DFT results

Sc3Pt2Ga3, (10-10) film, about 12 Å thick (on the ordered crystal's own axes), with Ir for the outermost Pt
functional: BEEF-vdW
work function φ: 3.69 eV

Sr₂Pd₂Ga, slab model of the (100) surface, ca. 10 Å thick, in the ordered crystal's own setting, outermost Sr sites occupied by Ba
functional: r²SCAN
work function φ: 2.08 eV

BaMo₃Se₃(10-10) surface in #176, film thickness 7.7 Å
functional: r²SCAN
work function φ: 2.52 eV

beta-Co(110) surface, film thickness 6.1 Å
functional: GGA-PBEsol
work function φ: 4.62 eV
experiment: Co (fcc, Fm-3m): work function = 5 eV

ZrSnTe4 in Imma, (110) surface, 5.6 Å film
functional: r²SCAN
work function φ: 4.99 eV

Sc₄CP₂(100) surface in #55, film thickness 12.9 Å
functional: r²SCAN
work function φ: 3.68 eV

PdAuAg₄(100) surface in #12, film thickness 4.3 Å
functional: r²SCAN+SOC
remark: doubtful
work function φ: 4.25 eV

Zr₅NO₂, slab model of the (110) surface, roughly 10 angstroms thick, using the ordered phase's crystallographic axes
functional: vdW-DF3-opt1
work function φ: 3.34 eV

Mg₂In₇(0001) surface in #162, film thickness 14.4 Å
functional: HSE06
work function φ: 4.07 eV

Ga₂SnBi₂(101) surface in #139, film thickness 11.2 Å
functional: PBEsol+D3
work function φ: 4.11 eV

LaPd6Te2 in I4mm, (100) surface, 8.2 Å film
functional: HSE06
work function φ: 4.22 eV

CoPd3 in R-3m, (11-20) surface, 5.4 Å film
functional: r²SCAN
work function φ: 4.77 eV

HfNbCN(11-20) surface in #156, film thickness 4.7 Å
functional: r²SCAN+SOC
work function φ: 3.89 eV

MoTe₂, vanadium atom occupying a Mo lattice site in a sheet, 1 out of 12
functional: GGA-PBEsol
work function φ: 4.95 eV

RuRh₂(11-20) surface in #164, film thickness 4.0 Å
functional: r²SCAN
work function φ: 4.35 eV

Au₃SbBi₂, slab model of the (100) surface, approximately 14 Å in thickness, {11-20}-oriented in the parent hexagonal frame, arsenic in place of the outermost bismuth
functional: r²SCAN
work function φ: 4.91 eV